We ran DFT (r2SCAN) on the (1 0 0) surface of C12A7 electride (Ca₆Al₇O₁₆) (space group No. 220) and found that its surface energy per unit area is 1.06 J m⁻².

When Zr₂NiAl₃ (10-14) (space group No. 166) is calculated with DFT (r2SCAN), the surface energy per unit area is 2.04 J m⁻².